Calculated properties

Q: What does r2SCAN+rVV10 give for tetragonal AgCd2GaTe4 (I-42m, No. 121) (temperature: 300)?
A: The c-axis κ_lat at 300 K from first-principles Boltzmann transport (r²SCAN) is 2.10 W/(m·K).

Q: What does r2SCAN give for trigonal CaLa2Ga4As4O2 (P-3m1, No. 164) (temperature: 300)?
A: The c-axis κ_lat at 300 K from first-principles Boltzmann transport (r²SCAN) is 4.60 W/(m·K).

Task: estimate the r2SCAN result for tetragonal AgCu2PSe4 (I-42m, No. 121) (temperature: 300).
Answer: c-axis κ_lat at 300 K from first-principles Boltzmann transport (r²SCAN) 0.50 W/(m·K)

Task: estimate the r2SCAN result for zinc-blende BP (F-43m) (temperature: 300, grain: 20).
Answer: c-axis κ_lat at 300 K from first-principles Boltzmann transport (r²SCAN) 470.16 W/(m·K)
In the lab, BP (F-43m) shows a thermal conductivity of 540 W/(m K).